Simulation summary

crystal & symmetry & method & local spin moment on Yb [μB] \\
\hline
triclinic NaYbP$_2$S$_6$ & P$\bar{1}$, #2 & DFT-PBE & 0.52 \\